Computed values

Crystal	System	Functional	Remark	Isotropic hyperfine parameter a for ²⁷Al [MHz]	²⁷Al anisotropic hyperfine constant b (A∥ = a + 2b) [MHz]
sapphire (Al2O3)	Y-Cl pair (YAl–ClO), charge +2, spin 1/2, about C1 symmetry, nucleus: Al with 6 O at 1.84 to 1.96 Å, 1.93 Å from the atom with the most spin	PBEsol on HSE06 geometries	the isotropic part lacks core polarization	-11.4	1.18
wurtzite AlN	Ti-Sc pair (TiAl–ScAl), charge 0, spin 1/2, about Cs symmetry, nucleus: Al with 4 N at 1.87 to 1.90 Å, 3.16 Å from the atom with the most spin, mean of 2 alike	HSE06	the isotropic part lacks core polarization	13.8	1.12